GaAs in F-43m, S on As's site at the Ga core of the Frank partial of vacancy type, Burgers vector 1/3⟨111⟩, line along ⟨110⟩, fault plane (111), lowest core structure found, one defect per 16.0 Å of line / r2SCAN (remark: this method missed its lab check in Si; includes the potential of a charged line, which depends on the cell) / dislocation binding energy of the defect with charge +1, positive if attractive: 0.45 eV
Si in Fd-3m, Te on Si's site at the perfect 60° dislocation, Burgers vector 1/2⟨110⟩, line along ⟨110⟩, glide plane (111), core structure: glide set, with a 5/7 ring and its core atoms paired along the line, one defect per 15.4 Å of line / dielectric-dependent r²SCAN hybrid on r²SCAN geometries (remark: the same calculation in r2SCAN missed its lab check) / binding energy to the dislocation (positive = attractive) for a mid-gap Fermi level, charge state +1 at the core and +2 in the bulk: 0.94 eV
Ge in Fd$\bar{3}$m, no. 227, titanium interstitial at the 90° Shockley partial, Burgers vector 1/6⟨112⟩, line along ⟨110⟩, glide plane (111), core structure: glide set, with the double-period reconstruction, one defect per 16.1 Å of line / r2SCAN (remark: this method missed its lab check in Si) / segregation energy to the dislocation with E$_F$ at VBM + 0.02 eV, sign chosen so that positive means attraction: 0.81 eV / segregation energy to the dislocation with E$_F$ at VBM + 0.24 eV, sign chosen so that positive means attraction: 1.03 eV
CSi in F$\bar{4}$3m, no. 216, Si-site Ti in the core of the 30° Si-core Shockley partial, Burgers vector 1/6⟨112⟩, line along ⟨110⟩, glide plane (111), core structure: glide set, with its core atoms paired along the line, one defect per 12.3 Å of line / r2SCAN (remark: this method missed its lab check in Si) / dislocation binding energy of the defect with charge 0, positive if attractive: 0.64 eV